HSE06 on r²SCAN geometries predicts that a Zn atom (bonded to 4 O; 2.92 Å from the defect) at an O vacancy (charge 0; the missing O was bonded to 1 In, 1 Ga and 2 Zn; nearest metals Zn at 1.7 Å, Ga at 1.8 Å, Zn at 2.3 Å, In at 2.4 Å and Zn at 2.9 Å) in a-InGaZnO₄ (cooling rate 3 K/ps) (remark: such values missed their lab check; a learned potential made the glass) has a quadrupole coupling C_Q of ⁶⁷Zn of -21.6 MHz.
DFT-r2SCAN predicts that W (Im-3m) (in tension along [100], other stresses relaxed) has a strain energy (at 15% tensile strain) of 314.2 meV/atom, a strain energy (at 17.5% tensile strain) of 387.2 meV/atom and a strain energy (at 20% tensile strain) of 455.9 meV/atom.
PBEsol on r²SCAN geometries gives cobalt incorporated on the titanium sublattice (Co_Ti) in pentatitanium trisilicide (Ti₅Si₃) (P6₃/mcm) (most stable of the symmetry-inequivalent sites) (remark: not checked against measurements) a solution energy (against bulk Co and bulk Ti) of 0.75 eV.
DFT-r2SCAN gives a Ga atom (neighbours O at 1.86, 1.91, 1.93 and 2.16 Å; nearest metal Ga at 2.96 Å; 1.78 Å from the defect) with the most spin in its sphere at an O vacancy (charge +1; the missing O was bonded to 1 In, 2 Ga and 1 Zn; nearest metals Ga at 1.8 Å, Ga at 2.3 Å, In at 2.3 Å, Zn at 2.8 Å and Ga at 3.4 Å) in amorphous 2:3:1 indium-gallium-zinc oxide (remark: a learned potential made the glass; this form is never the stable one in HSE06) a net s spin on the atom (in its PAW sphere) of 0.082 electrons, a net p spin on the atom (in its PAW sphere) of 0.092 electrons and a net d spin on the atom (in its PAW sphere) of 0.009 electrons.
r²SCAN+rVV10 predicts that a surface Al atom (bonded to 6 Ru and 4 Al, and to Cl and Si of the adsorbate; level with the adsorbate-free surface's top heavy atom) beside reacted SiCl2 (split into ClSi (on Al and Ru) and Cl (on Al and Ru)) on clean (110) surface of RuAl (adsorption density 1.00 nm⁻²) (remark: other products may be lower) has a shortest bond length Al-Ru of 2.54 Å, a longest bond length Al-Ru of 2.67 Å, a shortest bond length Al-Al of 2.90 Å, a longest bond length Al-Al of 3.01 Å, a bond length Al-Cl (to the adsorbate) of 2.43 Å and a bond length Al-Si (to the adsorbate) of 2.69 Å.
optB88-vdW//rev-vdW-DF2 gives the elementary step SiFCH₃* + * → SiCH₃* + F* on tetragonal WSi₂(112) with Si termination (remark: not checked against measurements) a reaction energy (each species adsorbed separately) of -0.27 eV.
r²SCAN+rVV10 gives isopropoxodimethylaluminium adsorbed on a full inhibitor layer of (dimethylamino)trimethylsilane (bound by SiMe3(NMe2) + H* → SiC3H9* + C2H7N; 2.7 per nm²) on amorphous Al₂O₃ with 7.2 OH per 100 Å² of surface (1.11 nm² supercell) (remark: one patch of a glass that a learned potential made; the slab has a lower form) a shortest distance from the molecule's O to the surface's H of 1.54 Å, a shortest distance from the molecule's Al to the surface's O of 1.92 Å, a height of the precursor's Al above the undisturbed layer's top heavy atom of -1.1 Å and a net Bader charge of the adsorbed molecule of 0.07 e.
r²SCAN+rVV10 gives a free-standing (010) slab of nonpolar orthorhombic (Pbcn) Hf₀.₅Zr₀.₅O₂ with 6 cation layers (indexed using lattice parameters 4.9, 5.7 and 5.2 Å, alternating planes of hafnium and zirconium, uptake of 1 H₂O per 26 Å² cell on each face) (remark: not checked against measurements; it may have no barrier to the lower form; sensitive to the arrangement of H; only metastable) a change from the bulk in the spacing between cation layers 1 and 2 (counted from the face with the higher vacuum level) of -0.6 %, a change from the bulk in the spacing between cation layers 2 and 3 (counted from the face with the higher vacuum level) of 0.0 %, a change from the bulk in the spacing between cation layers 3 and 4 (counted from the face with the higher vacuum level) of 0.1 %, a change from the bulk in the spacing between cation layers 4 and 5 (counted from the face with the higher vacuum level) of 0.3 % and a change from the bulk in the spacing between cation layers 5 and 6 (counted from the face with the higher vacuum level) of 0.0 %.
r²SCAN+rVV10 predicts that wurtzite Al0.75Sc0.25N with As on 8.33% of the anion sites (stress-free, one quasi-random Al36Sc12N44As4 cell, single domain) has a clamped-ion piezoelectric constant e33 of -0.45 C/m², an internal-strain part of the piezoelectric constant e33 of 2.66 C/m² and a clamped-ion elastic constant C33 of 375 GPa.
rev-vdW-DF2//r²SCAN+rVV10 gives the reaction C4H9S* → C4H9* + S* at a full inhibitor layer of butanethiol (bound by BuSH → C4H9S* + ½ H2; 6.1 per nm²) on bare Co(0001) (1.47 nm² cell) (remark: r2SCAN+rVV10 missed its lab check on layers' densities and losses; other bonds change too; the products may lie far above their lowest places) a reaction energy (to the adsorbed products) of 0.88 eV.
ωB97M-V//ωB97X-D3(BJ) predicts that the gas-phase dissociation CH2NMe2⁻ → MeN=CH2 + CH3⁻ (parent molecule: dimethylaminomethyl radical) (remark: not checked against measurements; the ion is at best metastable) has a dissociation energy at 0 K of 0.49 eV.
DD-PBE0 gives O-vacancy defect in a-In-Ga-Zn-O of metal composition In:Ga:Zn = 1:1:4 (atomic) (model 6 (156 atoms/cell)) (remark: a learned potential made the glass; not checked against measurements; corrected for the glass's own relaxation) a long-range migration barrier from the deepest site (charge +2) of 1.77 eV.
LAK on r²SCAN geometries gives a Zn atom (neighbours O at 1.89, 1.96 and 2.01 Å; nearest metal In at 2.86 Å; 2.28 Å from the defect) at an O vacancy (charge +1; the missing O was bonded to 4 Zn; nearest metals Zn at 1.9 Å, Zn at 2.1 Å, Zn at 2.3 Å, Zn at 2.4 Å and Zn at 3.4 Å) in amorphous In-Zn-O with In:Zn = 1:3 (remark: not checked against measurements; a learned potential made the glass; the structure isn't a minimum in HSE06; it may ionize in a larger cell; the isotropic part lacks core polarization; this form is never the stable one in HSE06) an isotropic ⁶⁷Zn hyperfine coupling of 16.4 MHz, a principal ⁶⁷Zn hyperfine value (smallest in size) of 11.9 MHz, a principal ⁶⁷Zn hyperfine value (middle in size) of 14.8 MHz and a principal ⁶⁷Zn hyperfine value (largest in size) of 22.6 MHz.
r²SCAN on r²SCAN+rVV10 geometries gives a C atom (bonded to 3 H and C) of intact adsorbed MeCHO on surface of dried amorphous SiO₂, with exposed Si atoms under strain and 1.4 free OH per square nanometre (adsorption density 0.69 nm⁻²) (remark: one small patch, and a learned potential made the glass; the surface is metastable, as it has a lower form; at best metastable, as a reacted form is lower) a Bader charge of C (ground state) of -0.08 e.
DFT-HSE06 predicts that Ca₆Ag₁₆N (Im3̄m) (r2SCAN-relaxed structure) has a mean Fermi velocity of 6.54 ×10⁵ m/s.
r²SCAN ΔSCF on r²SCAN+rVV10 geometries gives a surface Mo atom (bonded to 10 Mo, and to 2 C and Mo of the adsorbate; 0.2 Å above the adsorbate-free surface's top heavy atom; one of 2 alike) beside intact adsorbed Mo(C6H6)2 on bare Mo(110) (coverage 0.89 per nm²) (remark: its lab check passed, but had no case like this; partly dissociated, with a bond stretched by over 18%; at best metastable, as a reacted form is lower) a core-level Mo 3d5/2 binding energy (from the Fermi level, calibrated to one measured line) of 227.86 eV, a core-level Mo 3d5/2 binding-energy shift (relative to the substrate's own line) of -0.04 eV, an initial-state part of the Mo 3d5/2 shift (relative to the substrate's own line) of 0.12 eV and a final-state (screening) part of the Mo 3d5/2 shift (relative to the substrate's own line) of -0.16 eV.
ωB97M-V//ωB97X-D3(BJ) predicts that the gas-phase dissociative electron attachment e⁻ + TiCpH → TiCp + H⁻ (remark: not checked against measurements; a ground state's spin is unsure) has a thermochemical threshold energy at 0 K of 2.49 eV.
optB88-vdW//r²SCAN+rVV10 gives the reaction Ru(EtCp)2 → C14H17Ru* + H* (by C-H scission; Ru(EtCp)2 = bis(ethylcyclopentadienyl)ruthenium) at a full inhibitor layer of thiophene (bound by thiophene → C4H4S*; 2.5 per nm²), less one molecule per cell, on clean Ru(0001) surface (1.57 nm² supercell) (remark: not checked against measurements; an unconfirmed saddle) a transition-state energy (relative to the separated reactants) of -0.26 eV, an activation barrier (from the adsorbed state) of 1.03 eV and a shift of the transition-state energy by the inhibitor (inhibited less uninhibited surface, each at its best site) of 1.42 eV.
r²SCAN+rVV10 gives perovskite SrTiO₃ with 1 La and 1 Li both substituting for Sr per 8 formula units (lowest arrangement found, stress-free, space group Amm2) (remark: not checked against measurements) an effective coordination number of Li of 5, a largest displacement of Li from its ideal site of 0.95 Å, a mean bond length of La of 2.641 Å, a shortest bond of La of 2.556 Å, an effective coordination number of La of 10.5 and a largest displacement of La from its ideal site of 0.15 Å.
PBEsol on rescaled r²SCAN geometries predicts that the Al-N pair (Al on Cu's site and interstitial N) in Cu (Fm-3m) (108-site supercell) (remark: not checked against measurements) has a binding energy (of the most stable configuration found, positive if they attract) of 0.346 eV.
ωB97M(2) with measured sublimation enthalpies and rev-vdW-DF2's formation energy of the solid gives the reaction 2 MoOCl4(g) + 7 SiH2I2(g) → MoSi2(s) + MoO2Cl2(g) + 3/2 SiCl4(g) + 7/2 SiI4(g) + 7 H2(g) (remark: the same calculation in ωB97M-V missed its lab check) a reaction enthalpy at 298 K of -7.04 eV.
r²SCAN+rVV10 gives the band of the rock of CH3 bonded to O (mixed with the bend of NH bonded to two Si; 7 modes per cell) at the reacting site after the step N-H* + Hf(OMe)4 → N-Hf(OMe)3* + MeOH on β-Si3N4(0001) with 6.0 NH2 and 6.0 NH per nm² (1.5 nm² cell) (remark: the product may have lower forms) a share of the named motion in the band of 78 %.
r²SCAN with HSE06 band edges + a polaron self-interaction correction predicts that hafnium incorporated on the tantalum sublattice (Hf_Ta) in ferroelectric lithium tantalate (remark: this method missed its lab check on levels) has a zero phonon line (electron capture at charge 0) of 4.35 eV, a relaxation energy (electron capture at charge 0) of 1.38 eV, a mean phonon energy (electron capture at charge 0) of 54 meV, a lower bound on the Huang Rhys factor (electron capture at charge 0) of 25.4, a classical barrier to nonradiative capture (electron capture at charge 0) of 1.61 eV and an emission width at 300 K (electron capture at charge 0) of 0.73 eV.
r²SCAN on r²SCAN+rVV10 geometries predicts that a surface N atom (bonded to 3 Ga, and to Mo of the adsorbate; 0.1 Å above the adsorbate-free surface's top heavy atom; one of 2 alike) beside the adsorbed product of the step MoO2Cl2 → MoO2Cl* + Cl* on clean (101̄0) surface of GaN (adsorption density 1.01 nm⁻²) (remark: the product may have lower forms) has a Bader charge of N (ground state) of -1.54 e, a Bader charge of N (with the core hole, counting its charge) of -1.32 e and a range of the initial-state N 1s shifts over the like atoms (highest less lowest) of 0.19 eV.